[optB88-vdW//r²SCAN+rVV10] alpha-cristobalite SiO₂(101) with 4.9 surface NH₂ sites/nm², (dimethylamino)trimethylsilane adsorbed, 1.63 nm² cell (remark: not checked against measurements; the slab has a lower form; the surface is metastable, as it has a lower form): molecular ΔE_ads (negative for binding) = -0.82 eV